Simulation summary

formula & space group & theory & calculated energy gap [eV] \\
\hline
NiCoSi & P4/nmm & PBEsol+SOC & 0.00 \\